First-principles data

| Crystal | Symmetry | System | Functional | Remark | Result |
|---|---|---|---|---|---|
| zinc-blende ZnSe | F-43m | -3% biaxial strain in the (001) plane | Stillinger-Weber (force field) | - | strain energy 12.26 meV atom⁻¹; ⟨σ∥⟩ (tension positive) -3.079 GPa |
| CrPtO₂ | C2/m, monoclinic | +2% biaxial strain parallel to (010) | PBEsol | - | strain energy 12.68 meV atom⁻¹; ⟨σ∥⟩ (tension positive) 9.370 GPa |
| Cd₄TeSSe₂ | P3m1, trigonal | +1.5% biaxial strain parallel to (0001) | Stillinger-Weber (force field) | - | strain energy 3.972 meV atom⁻¹; ⟨σ∥⟩ (tension positive) 1.479 GPa |
| LiNbO3-type InFeO₃ | R3c, rhombohedral | +1% biaxial strain parallel to (11-20) | SevenNet-l3i5 (machine-learned potential) | not the ground state | strain energy 1.663 meV atom⁻¹; ⟨σ∥⟩ (tension positive) 2.239 GPa |
| LuNi₄Sn | F-43m, cubic | +0.5% biaxial strain parallel to (001) | MACE-MPA-0 (machine-learned potential) | - | strain energy 0.262 meV atom⁻¹; ⟨σ∥⟩ (tension positive) 0.589 GPa |
| GeSc₂Se₂Te₂ | Imm2, orthorhombic | uniaxially strained by -2% along [001] | PBE | - | strain energy 3.442 meV atom⁻¹; uniaxial normal stress (compression negative) -2.142 GPa |
| YInGa₂O₆ | R3, rhombohedral | +1% biaxial strain parallel to (10-10) | SevenNet-0 (machine-learned potential) | - | strain energy 1.623 meV atom⁻¹; ⟨σ∥⟩ (tension positive) 2.171 GPa |
| Si | I-43m | +1.2% uniaxial strain along [001] | GFN1-xTB (tight binding) | - | strain energy 0.957 meV atom⁻¹; uniaxial normal stress (compression negative) 1.064 GPa |
| YLuTa₂O₈ | C2, monoclinic | -2.4% biaxial strain parallel to (001) | MACE-MPA-0 (machine-learned potential) | - | strain energy 11.11 meV atom⁻¹; ⟨σ∥⟩ (tension positive) -6.216 GPa |
| zinc-blende GaAs | F-43m | -0.75% biaxial strain in the (110) plane | MACE-MPA-0 (machine-learned potential) | - | strain energy 1.105 meV atom⁻¹; ⟨σ∥⟩ (tension positive) -1.010 GPa |
| ZnSiN₂ (zinc silicon nitride) | R-3m, rhombohedral | -1% biaxial strain parallel to (0001) | PBE | - | strain energy 3.461 meV atom⁻¹; ⟨σ∥⟩ (tension positive) -6.241 GPa |
| PbSi3C2Ge2 | Pm | +2% uniaxial strain along [001] | SevenNet-0 (machine-learned potential) | - | strain energy 1.822 meV atom⁻¹; uniaxial normal stress (compression negative) 1.681 GPa |
| half-Heusler yttrium platinum bismuthide | - | -3% biaxial strain parallel to (111) | LDA | - | strain energy 26.92 meV atom⁻¹; ⟨σ∥⟩ (tension positive) -6.203 GPa |
| W4S3Se5 | Cm | +3% uniaxial strain along [010] | PBE+D3(BJ) | - | strain energy 9.980 meV atom⁻¹; uniaxial normal stress (compression negative) 5.570 GPa |
| Cs₂O (cesium oxide) | R-3m, rhombohedral | -1% biaxial strain parallel to (0001) | LDA | - | strain energy 0.716 meV atom⁻¹; ⟨σ∥⟩ (tension positive) -0.397 GPa |
| Ti₃Pt₂NiGe₃ | I-4m2, tetragonal | +3.6% biaxial strain parallel to (001), zero out-of-plane strain | PBE | - | strain energy 37.41 meV atom⁻¹; ⟨σ∥⟩ (tension positive) 9.652 GPa |
| CoNi3Cu8 | Pm-3m | -2.4% biaxial strain in the (110) plane | SevenNet-l3i5 (machine-learned potential) | - | strain energy 3.662 meV atom⁻¹; ⟨σ∥⟩ (tension positive) -2.429 GPa |
| In3GaTe4 | I422 | +3% biaxial strain in the (001) plane | r2SCAN | - | strain energy 7.166 meV atom⁻¹; ⟨σ∥⟩ (tension positive) 1.155 GPa |
| wurtzite BeTe | P63mc | +1.5% uniaxial strain along [11-20] | PET-OMat-S (machine-learned potential) | - | strain energy 1.538 meV atom⁻¹; uniaxial normal stress (compression negative) 1.426 GPa |
| Fe₂CoPd | P4/mmm, tetragonal | uniaxially strained by -1.2% along [001] | EAM (force field) | - | strain energy 0.027 meV atom⁻¹; uniaxial normal stress (compression negative) -0.027 GPa |
| ordered GeS₀.₅Te₀.₅ | Cm, monoclinic | +2.4% axial strain along [100] at fixed cross-section | PBEsol | - | strain energy 2.342 meV atom⁻¹; uniaxial normal stress (compression negative) 1.408 GPa |
| CdZnSeTe | P3m1 | +3% biaxial strain in the (10-10) plane | HSE06 | doubtful: it includes the strain energy of another functional's geometry | strain energy 18.50 meV atom⁻¹ |
| TiZrS4 | P-3m1 | -1.2% biaxial strain in the (0001) plane | LDA | - | strain energy 3.224 meV atom⁻¹; ⟨σ∥⟩ (tension positive) -2.291 GPa |
| SnSSe | C2/m | -1% uniaxial strain along [010] | PBE+D3(BJ) | - | strain energy 0.834 meV atom⁻¹; uniaxial normal stress (compression negative) -1.047 GPa |